First-principles data

TiVCrFe (space group P4mm)
functional: r2SCAN meta-GGA
spin wave stiffness parameter D_sw: 2530 meV Å²
exchange stiffness parameter: 22 pJ/m